DFT results

Sn₄SSeTe₂ [#10] (+3% biaxial strain in the (001) plane) was studied in r²SCAN, where its elastic strain energy equals 10.42 meV/atom and its half-trace of the in-plane stress tensor (compression negative) equals 1.986 GPa.

Within PET-OMat-S (machine-learned potential), a sheet of Sn3GeS8 (+3% uniaxial strain along a shortest lattice vector) is found to have an elastic strain energy of 6.296 meV/atom and a uniaxial stress (tension positive) of 1.697 N/m.

Al₂B₃N₅ [#160] (+1.5% uniaxial strain along [0001]) was studied in SevenNet-0 (machine-learned potential), where its elastic strain energy equals 3.304 meV/atom and its uniaxial stress (+ tensile, − compressive) equals 8.977 GPa.

Within GGA-PBEsol, chalcopyrite copper gallium diselenide (+1.2% biaxial strain in the (001) plane) is found to have an elastic strain energy of 1.541 meV/atom and a half-trace of the in-plane stress tensor (compression negative) of 0.965 GPa.

scandium aluminate perovskite (+1.5% uniaxial strain along [001]) was studied in GGA-PBEsol, where its elastic strain energy equals 1.951 meV/atom and its uniaxial stress (+ tensile, − compressive) equals 4.757 GPa.

Within Tersoff (force field), Ge₂Si₃ [#166] (+1.5% biaxial strain in the (11-20) plane) is found to have an elastic strain energy of 5.433 meV/atom and a half-trace of the in-plane stress tensor (compression negative) of 2.699 GPa.

Within Stillinger-Weber (force field), Zn₂SeTe [#156] (+4.5% shear strain between [1-100] and [0001]) is found to have an elastic strain energy of 4.583 meV/atom and a shear stress σs of 1.269 GPa.

titanium monosilicide [#65] (+3% biaxial strain in the (001) plane) was studied in DFT-LDA (remark: doubtful), where its elastic strain energy equals 14.71 meV/atom.

rock-salt cesium chloride [#225] (-2% uniaxial strain along [110]) was studied in GGA-PBEsol, where its elastic strain energy equals 0.651 meV/atom and its uniaxial stress (+ tensile, − compressive) equals -0.247 GPa.

BaSrTi2O6 [P4/mmm] (+1% uniaxial strain along [001]) was studied in GGA-PBE, where its elastic strain energy equals 0.857 meV/atom and its uniaxial stress (+ tensile, − compressive) equals 2.304 GPa.

Within MACE-MPA-0 (machine-learned potential), a nanosheet of carbon (+1% uniaxial strain in its plane, at right angles to a shortest lattice vector, other dimensions held) is found to have an elastic strain energy of 2.341 meV/atom and a uniaxial stress (tension positive) of 2.878 N/m.

Al₃Hf₃C₅ [#194] (+1% biaxial strain in the (0001) plane) was studied in CHGNet 0.3.0 (machine-learned potential), where its elastic strain energy equals 2.528 meV/atom and its half-trace of the in-plane stress tensor (compression negative) equals 3.425 GPa.